Computed values

| compound | symmetry | case | functional | remark | result |
|---|---|---|---|---|---|
| clean TiN(100) versus NH2/NH-terminated amorphous Si3N4 (4.3 and 4.3 nm⁻², respectively) | - | initial uptake of RuO4 after the inhibitor ethanol (100 Pa; a full layer wherever it stays), partial pressure of the precursor: 10 Pa | transition-state theory on rev-vdW-DF2//r2SCAN+rVV10 (no better than guessing on published processes) | this method missed its lab check on sticking probabilities; first steps on ideal surfaces, not a film's selectivity; one patch of a glass that a learned potential made; the slab has a lower form; this approach missed its lab check on selectivity; uptake on Si3N4 is rough; uptake on TiN(100) is rough | log10 of the uptake rate on TiN(100) over that on Si3N4 (150 °C) 9.5; log10 of the uptake rate on TiN(100) over that on Si3N4 (250 °C) 9.0 |
| gallium nitride | - | Ni(i), total spin moment of 2 μB in the +2 charge state and 1 μB in the +1 charge state | DD-r2SCAN + one-dimensional multiphonon theory with HSE06 coupling | one vibration describes it poorly; depends on where the coupling is taken; such values missed their lab check badly, and real capture can be far faster | direct multiphonon capture cross-section at 300 K (hole capture at charge +1) 3e-17 cm² |
| single Ti dopant replacing a host atom 5.2 Å under the Rh(110) surface | - | - | rev-vdW-DF2 | - | height of Ti above the clean surface's top atoms -5.26 Å; displacement of Ti from the lattice site 0.03 Å; distance from Ti to the nearest Rh 2.65 Å; Bader charge of Ti 1.39 e; largest displacement of a host atom 0.04 Å |
| interstitially incorporated Li in amorphous Al2SiO5 | - | charge state +1, averaged over cells | r2SCAN | a learned potential made the glass | Bader charge of Li (at the transition state of migration) 0.91 e; net spin moment (at the transition state of migration) 0 μB; distance from Li to its nearest atom (at the transition state of migration) 1.84 Å; strain energy of the glass (at the transition state of migration) 0.96 eV |
| the aqueous cleavage of the Si-Si bond of Si(NH2)3-SiH3 (a cluster model of silicon-rich nitride) by HF | - | 3 further explicit waters, etchant at 1 mol/L, associative path | B3LYP-D4/C-PCM | this method missed its lab check; probably overstates the barrier, as another protonated group would leave first | Gibbs energy rise at 25 °C (between the two points that set ωB97M-V's barrier) 51.9 kJ/mol |
| rutile TiO2 | - | (001) film clamped to the lattice of IrO2, space group P42/mnm, the ideal rutile cell's axes a ≤ b, single domain at 0 K and fixed strain | r2SCAN+rVV10 with PBEsol's Born charges and ε∞ | this method missed its lab check; undoped rutile TiO2 comes out much too soft | mean static permittivity 191; static permittivity normal to the film 252; static permittivity along a 161; static permittivity along b 161; static permittivity along c 252 |
| a-InGaZnO4 | - | Zn atom (bonded to 4 O at 1.90 to 2.10 Å), no defects, quench #3 | LAK on r2SCAN geometries | such values missed their lab check; a learned potential made the glass | quadrupole coupling C_Q of ⁶⁷Zn -21.7 MHz |
| interstitially incorporated Ru in amorphous Cu50Ta50 | - | largest-void insertion with ionic relaxation, mean of the per-site values | PBEsol on r2SCAN geometries | not checked against measurements; a learned potential made the glass; other atoms move most in some hops | solution energy at the easiest hop's saddle (against bulk Ru) 1.26 eV |
| formation of VO(SiH2Cl)Cl2 from VOCl3 and SiH2 via gas-phase insertion | - | - | CCSD(T)//ωB97X-D3(BJ) | the same calculation in ωB97M-V missed its lab check on transition metals' reaction enthalpies; a species has a lower, rearranged form | reaction enthalpy at 298 K -217.1 kJ/mol |
| single B impurity on a subsurface Co site 4.0 Å deep in ferromagnetic Co(0001) | - | - | r2SCAN+rVV10 on rescaled rev-vdW-DF2 geometries | the same calculation in rev-vdW-DF2 missed its lab check on pure metals | substitution energy (B taken from gaseous BH3 minus 3/2 H2, Co returned to ferromagnetic solid Co) -0.04 eV |
| reaction Ti(N(CH3)2)2Cl2(g) + Al(CH3)3(g) + 3/2 H2(g) → TiAl(s) + 2 CH3NCH2(g) + 3 CH4(g) + 2 HCl(g) | - | - | optB88-vdW//rev-vdW-DF2 | this method missed its lab check, putting depositions too far uphill | electronic reaction energy 3.70 eV; reaction free energy with each gas at 1 bar (200 °C) 1.63 eV; reaction free energy with each gas at 1 bar (300 °C) 1.22 eV; reaction free energy with each gas at 1 bar (400 °C) 0.82 eV |
| platinum | Fm-3m, No. 225 | Pt-site Zr at the (111) ISF | r2SCAN | this method missed its lab check | change in the fault energy per 1% of sites (estimated for a dilute random solution) -12.4 mJ/m² |
| O vacancy with one H inside, in amorphous InGaO (cation ratio In:Ga = 1:2) | - | averaged over 4 sites surrounded by 3 Ga | HSE06 | a learned potential made the glass; not checked against measurements | lowest single-hop barrier (charge +1, H moves among the metals) 1.96 eV |
| SiOCH, modeled as methylated amorphous SiO2 with 2.8 Si-CH3 and 1.4 OH per nm² | - | reaction Ru(tmm)(CO)3 → Ru(tmm)(CO)2* + CO (Ru(tmm)(CO)3 = tricarbonyl(trimethylenemethane)ruthenium) at a full inhibitor layer of pivalic acid (bound by tBuCOOH + OH* → C5H9O2* + H2O; 0.7 per nm²), 1.45 nm² periodic slab model | r2SCAN+rVV10 | not checked against measurements; one patch of a glass that a learned potential made; the slab may have a lower form | reaction energy (from the separated reactants to the separated products) 1.35 eV |
| the gas-phase dissociative electron attachment e⁻ + HOF → OF⁻ + H | - | - | r2SCAN-D4//ωB97X-D3(BJ) | not checked against measurements | thermochemical threshold energy at 0 K 1.97 eV |
| gas-phase reaction AlBr3 + H2S → AlBr2(SH) + HBr | - | - | ωB97M(2)//PBE0-D3(BJ) | not checked against measurements | reaction enthalpy at 298 K 42.1 kJ/mol |